At the DFT (r2SCAN) level, Fe on Ga's site at the coherent twin boundary on (111) in GaSb (F-43m) (a rotation twin, charge 0) (remark: not checked against measurements) shows an E_seg at the site nearest the fault plane, negative for binding of -0.028 eV and a change in fault energy per 1% of sites, estimated for a dilute random solid solution of -0.5 mJ/m².

According to r2SCAN+rVV10 on rescaled rev-vdW-DF2 geometries, a single B-for-Si substitution in the terminating Co/Si plane of CoSi(100) (remark: the same calculation in rev-vdW-DF2 missed its lab check on pure metals; the slab may have a lower magnetic state) has a segregation energy relative to the equivalent site 4.4 Å below the surface (negative if this site is favored) of -0.20 eV.

At the DFT (r2SCAN) level, a vacant W site at the coherent twin boundary lying on the (112) plane in tungsten (Im-3m, No. 229) (remark: not checked against measurements; the reference site may not be converged) shows an E_seg at the site nearest the fault plane, negative for binding of 0.242 eV and a segregation energy at the lowest-energy site near the fault (negative = bound) of -0.573 eV.

According to DFT (r2SCAN), Fe on Al's site at the intrinsic stacking fault on (111) in Al (Fm-3m) (remark: not checked against measurements; the reference site may not be converged) has an E_seg at the site nearest the fault plane, negative for binding of 0.055 eV and a segregation energy at the lowest-energy site near the fault (negative = bound) of -0.045 eV.

At the r2SCAN+rVV10 on rescaled rev-vdW-DF2 geometries level, one B atom filling a single Si vacancy 0.4 Å beneath the Sc-terminated (010) facet of ScSi (axes c < a < b) (remark: the same calculation in rev-vdW-DF2 missed its lab check on pure metals; run without spin, though it may be magnetic; reference state: run without spin, though it may be magnetic) shows a segregation energy relative to the equivalent site 5.4 Å below the surface (negative if this site is favored) of -0.06 eV.

At the PBEsol on rescaled r2SCAN geometries (VASP) level, interstitial lithium at an intrinsic stacking fault on the (111) plane of silicon (Fd-3m, No. 227) (in the q = +1 charge state) (remark: not checked against measurements) shows an E_seg at the most favorable fault site, negative for attraction to the fault of -0.153 eV.

According to DFT (r2SCAN), Sb_O at the (11-20) prismatic stacking fault in zinc oxide (P63mc, No. 186) (fault vector 1/2[1-101], defect charge q = -1) (remark: not checked against measurements) has an E_seg at the site nearest the fault plane, negative for binding of -0.838 eV.

According to RPBE on rescaled r2SCAN geometries (VASP), Si substituting for Au at an intrinsic stacking fault (ISF) on (111) in gold (Fm-3m, No. 225) (remark: not checked against measurements; a lower structure may be missing) has an E_seg at the site nearest the fault plane, negative for binding of -0.034 eV.

At the DFT (r2SCAN) level, tin on the silicon sublattice at the (0001) stacking fault in tantalum disilicide (P6222, No. 180) (rigid-body shift (1/6)[2-1-10]) (remark: not checked against measurements) shows an E_seg at the site nearest the fault plane, negative for binding of -0.147 eV, a segregation energy at the lowest-energy site near the fault (negative = bound) of -0.333 eV and a change in fault energy per 1% of sites, estimated for a dilute random solid solution of 0.7 mJ/m².

At the PBEsol on r2SCAN geometries level, interstitial H at the single Shockley stacking fault (4,2) on (0001) in SiC (P63mc) (6H polytype, Zhdanov numbers counted towards the Si face, charge +1) (remark: not checked against measurements) shows a ΔE_seg (most stable site in or adjacent to the polar fault vs. the side where the guest is lower in energy, < 0 if bound) of 0.000 eV.

According to RPBE on r2SCAN geometries, Sc solute atom at an Pt lattice site, coherent TB on (111), in platinum (Fm-3m, No. 225) (remark: not checked against measurements) has an E_seg at the site nearest the fault plane, negative for binding of -0.012 eV and a segregation energy at the lowest-energy site near the fault (negative = bound) of -0.079 eV.

At the RPBE on r2SCAN geometries level, interstitial B at the intrinsic stacking fault on (111) in Ir (Fm-3m) (remark: not checked against measurements) shows an E_seg at the most favorable fault site, negative for attraction to the fault of 0.242 eV and a segregation energy at the lowest-energy site near the fault (negative = bound) of 0.023 eV.

At the PBEsol on r2SCAN geometries level, As_N at the (11-20) prismatic stacking fault in gallium nitride (P63mc, No. 186) (fault vector 1/2[1-101], defect charge q = 0) (remark: not checked against measurements) shows an E_seg at the site nearest the fault plane, negative for binding of -0.423 eV.

At the DFT (r2SCAN) level, hydrogen interstitial at a coherent twin boundary (CTB) lying on (112) in molybdenum (Im-3m, No. 229) (remark: not checked against measurements) shows an E_seg at the most favorable fault site, negative for attraction to the fault of -0.549 eV.

At the r2SCAN (VASP) level, Sb substituting for Ag at an intrinsic stacking fault (ISF) on (111) in silver (Fm-3m, No. 225) (remark: not checked against measurements) shows an E_seg at the site nearest the fault plane, negative for binding of -0.054 eV.

According to DFT (r2SCAN), Fe on Ga's site at the antiphase boundary on (110) in GaAs (F-43m) (after sliding sideways from the ideal structure, charge 0) (remark: not checked against measurements; an electronic state is unsure; a structure wasn't relaxed in its final electronic state) has an E_seg at the site nearest the fault plane, negative for binding of 0.189 eV and a segregation energy at the lowest-energy site near the fault (negative = bound) of -0.072 eV.